DFT results

AsB$_4$P$_2$Sb (space group P$\bar{4}$m2), neutral B-on-P antisite (B$_{P}$), 32 atoms per supercell, pure elements as reference
functional: PET-OMat-S (machine-learned potential)
defect formation energy: 2.44 eV

AlB2-type molybdenum diboride, Se at the B position (Se$_{B}$), 6.25% Se-doped
functional: r2SCAN
DOS within ~0.4 eV of E$_F$: 0.276 states/eV per atom

La7Bi3N2 (space group I4/mmm), P substituting for Bi (9-fold site), 1 in 6
functional: PBEsol
substitutional energy: 0.02 eV

CuInPd$_2$ (space group P3m1)
functional: HSE06
remark: doubtful: it includes the strain energy of another functional's geometry
formation energy from the elements: -0.12 eV atom⁻¹

AgHg$_2$Pd$_4$Ta$_2$ (space group C2/m)
functional: PBEsol
DOS within ~0.4 eV of E$_F$: 0.593 states/eV per atom
ΔH$_{mix}$ relative to Ta$_2$Pd$_4$Hg$_3$ (C2/m) and Ta$_2$Pd$_4$Ag$_3$ (C2/m): 1.218 meV per atom

Cu$_2$MgS$_2$Se$_2$Si (space group Fmm2)
functional: r2SCAN
lattice parameter along the a axis: 7.813 Å
lattice constant b: 7.833 Å
c lattice constant: 10.54 Å

AsCr$_2$Mo$_4$S$_4$Se$_7$ (space group Cm), pair in the middle configuration
functional: r2SCAN+rVV10
remark: doubtful: the moment doesn't fit the electron count, so bands are partly filled on this k-mesh
total magnetization of the cell: 8.125 μB
maximum spin magnetic moment on a single atom: 2.416 μB

Ag$_{10}$In$_3$Sb$_2$Sn (space group Pm), neutral In-on-Ag antisite (In$_{Ag}$) (site 3 of 10), 32-atom supercell
functional: r2SCAN
DOS within ~0.4 eV of E$_F$: 0.302 states/eV per atom

(110)-oriented AuNb$_2$V surface (space group P4/mmm), t$_{film}$ = 6.8 Å
functional: HSE06
workfunction: 4.37 eV

NaAlF$_4$ (sodium tetrafluoroaluminate) (space group Cmcm), (110)-oriented surface, t$_{film}$ = 7.1 Å
functional: vdW-DF2
ionization potential: 8.65 eV

fluorite-type CoSi2 (space group Fm-3m), Pt substituting for Si, 1 in 16
functional: r2SCAN
substitutional energy: 0.92 eV

SrPdP (space group P-6m2)
functional: r2SCAN+D3(BJ)-ATM+SOC
volume per atom: 21.8 Å³/atom

BiSbSeTe$_2$ (space group R3m), nanosheet, number of layers: 2
functional: HSE06
theoretical min. direct gap: 1.005 eV

AuCIrSr$_2$ (space group P4/mmm), Ba at the Sr position (Ba$_{Sr}$), 1/12 substitution
functional: PBEsol
substitutional energy: 0.22 eV

BiI (bismuth monoiodide) (space group P$\bar{1}$), neutral missing Bi atom (v$_{Bi}$) (site 4 of 4), 32-atom supercell
functional: r2SCAN+D3(BJ)
average nearest-neighbor outward relaxation at the defect site: -0.774 Å
maximum host-atom displacement Δr$_{max}$: 2.571 Å

Cr5B2Ge (space group I4/mcm), neutral C interstitial, 32-atom cell
functional: HSEsol
DOS within ~0.4 eV of E$_F$: 0.570 states/eV per atom